Simulation summary

- Gd-doped antipolar orthorhombic Pbca ZrO<sub>2</sub> with 6.25% Gd on the cation sites and 1.56% charge-compensating O vacancies on the O sites, coherent with the (001) plane of the polar phase at +3% biaxial strain, in its own most stable orientation, one SQS supercell (Zr<sub>30</sub>Gd<sub>2</sub>O<sub>63</sub>): r²SCAN+rVV10 V per cation 35.11 Å^3, mean of the two in-plane normal stresses (positive in tension) 9.7 GPa
- transition state of the gas-phase protolysis Ru(C2H5)Cp(CO)2 + CH3OH → Ru(CH3O)Cp(CO)2 + C2H6, S = 0 pathway: ωB97X-D3(BJ) unsigned imaginary frequency ν<sub>i</sub> 1031 cm⁻¹, d(Ru–H) of the additional bond between the reactants 1.86 Å, bond order (Mayer) of the additional Ru···H bonding interaction between the reactants 0.17, Σq_Hirshfeld (atoms of reactant 1) 0.20 e
- gaseous ZrFCl2, name: dichlorofluorozirconium: r²SCAN-D4//ωB97X-D3(BJ) (remark: not checked against measurements; a ground state's spin is unsure) EA (adiabatic) 1.05 eV, anion VDE 1.12 eV
- (2×1)-reconstructed Si(100) surface with one Si–OH and one Si–H per dimer, all Si–OH on the same side of the row, Cl atom (in Cl2HSi; bonded to Si; one of 2 alike) of reacted SiHCl3 (split into Cl2H2OSi (with OH from the slab, with no bond to the surface) and Cl (on Si)), surface concentration Γ = 0.85 nm⁻²: r²SCAN on r²SCAN+rVV10 geometries (remark: other products may be lower) ground-state QTAIM charge of Cl -0.76 e, net Bader charge of the core-ionized chlorine atom, core-hole charge included 0.04 e, gain in QTAIM electron population of the adsorbate due to the core hole (exaggerates the charge transfer) 0.11, range of initial-state Cl 2p3/2 core-level shifts among like atoms (max − min) 0.12 eV
- gas-phase dissociative electron attachment e⁻ + SeHPh → SePh⁻ + H: ωB97M-V//ωB97X-D3(BJ) (remark: not checked against measurements) 0 K thermochemical threshold energy 0.83 eV
- ThSi2-type YSi2 (I41/amd), r2SCAN structure: PBEsol + Boltzmann transport with a constant mean free path (remark: the same calculation in r2SCAN missed its lab check) initial slope dρ_H/dB of the ordinary Hall resistivity for B ∥ a at 295 K (negative if electron-like) -1.70 ×10⁻¹⁰ m³/C, ordinary Hall coefficient R<sub>0</sub> in the low-field limit (T = 295 K, H ∥ c, negative for electrons) -5.54 ×10⁻¹⁰ m³/C, ordinary Hall coefficient R<sub>0</sub> in the weak-field limit at 295 K, averaged over directions (negative for electron-like carriers) -2.98 ×10⁻¹⁰ m³/C
- V_O + 2 H near the a-HfO<sub>2</sub>/a-In<sub>3</sub>GaZn<sub>2</sub>O<sub>8</sub> interface, 6.4 angstroms inside the In<sub>3</sub>GaZn<sub>2</sub>O<sub>8</sub> (amorphous) from interface 1: HISS (remark: one site in one model; a lower structure may be missing; the passivant doesn't stay bonded at the defect; not checked against measurements) energy change on passivation, atoms exchanged with H<sub>2</sub> molecules, Fermi level at midgap of amorphous In<sub>3</sub>GaZn<sub>2</sub>O<sub>8</sub> (negative if exothermic) -2.89 eV
- the reaction Mo(NH)F3* → MoF3* + NH* on Mo/N-terminated β-Mo2N(001): harmonic transition-state theory on optB88-vdW//rev-vdW-DF2 (remark: the same calculation in rev-vdW-DF2 missed its lab check on barriers) decadic logarithm of the forward rate coefficient in s⁻¹ at 200 °C -3.8, decadic logarithm of the forward rate coefficient in s⁻¹ at 300 °C -0.9, decadic logarithm of the forward rate coefficient in s⁻¹ at 400 °C 1.2, lg(k<sub>rev</sub>/s⁻¹) at 300 °C, site-normalised, unit coverages 4.0
- aqueous [Fe(CH5N)(H2O)5]³⁺, octahedral, sextet, ligand bound by 1 amine N; ligand, in any protonation state: methylamine: B3LYP-D4/C-PCM with no outer waters Fe–N(amine) distance 2.103 Å, shortest bond distance between iron and an aqua ligand 2.042 Å, maximum Fe–O distance to coordinated water 2.076 Å
- gaseous CF2I⁺, singlet, cation of: difluoroiodomethyl radical: ωB97X-D3(BJ) central atom–ligand distance d(C–F) 1.257 Å, d(C–I) 1.990 Å, θ_F-C-F 114 °, bond angle ∠(F–C–I) 123 °
- Ru(0001) (clean surface), reaction HCOOH → CHO2* + H* (by C-H scission), surface cell area 1.01 nm², p = 10 Pa: transition-state theory on r²SCAN+rVV10 (remark: this method missed its lab check on sticking probabilities; a lower path may exist; assumes that the H is carried off; the saddle may be that of another motion) base-10 logarithm of the per-site net rate in s⁻¹ at 150 °C, assuming no competing reactions 4.6, base-10 logarithm of the per-site net rate in s⁻¹ at 250 °C, assuming no competing reactions 4.5, base-10 logarithm of the per-site net rate in s⁻¹ at 350 °C, assuming no competing reactions 4.4, base-10 logarithm of the per-site net rate in s⁻¹ at 450 °C, assuming no competing reactions 4.1
- Al(N(CH<sub>3</sub>)<sub>2</sub>)3Cl adsorbate on the (110) face of CoAl terminated by aluminum and cobalt: rev-vdW-DF2 shortest Al_ads–Al_surf distance 2.94 Å, shortest N–Al bond length between adsorbate and surface 2.10 Å, shortest N–Co bond length between adsorbate and surface 2.12 Å, d<sub>max</sub>(Al-N) within the adsorbate 1.93 Å, C–N bond length in the adsorbate 1.49 Å, Al–Cl bond length in the adsorbate 2.18 Å
- fluorinated α-Al<sub>2</sub>O<sub>3</sub>(0001) with 15.3×10¹⁴ F/cm², top Al atom (originally bonded to 3 O and 3 F) carrying 2 Br (the surface has 2 F fewer), surface unit cell of 1.37 nm²: r²SCAN+rVV10 (remark: a state may be metastable) q<sub>Bader</sub>(Al) 2.55 e, net Bader charge of all ligands -1.52 e, outward relaxation of the Al atom 0.11 Å, shortest Al–surface bond length 1.77 Å, number of bonds still linking the Al atom to the surface 4
- zinc-blende GeSi (F-43m), Na on Si's site: HSE06 hybrid DFT (remark: a further charge may be stable) most positive thermodynamically stable charge state 1 e
- N2H4* → 2 NH2* on Cp-precovered Mo(110) (2.3 Cp/nm²), lateral cell area: 1.75 nm²: rev-vdW-DF2 (remark: this method missed its lab check on clean surfaces' barriers; the clean surface's cell may differ in width) ΔΔE_TS (covered − clean, each vs. gas phase) 0.39 eV
- zinc-blende SiC (3C, F-43m) with 3.7% Ga substitution on the Si sublattice (1.8×10²¹ dopants/cm³), periodic impurity array (q = 0), undoped r2SCAN latt. params., site sym. -43m: r2SCAN meta-GGA (remark: not checked against measurements) mean nearest-neighbour distance of gallium 1.991 Å, Ga off-centering distance 0.00 Å, average first-shell distance around the replaced atom in the undoped lattice 1.887 Å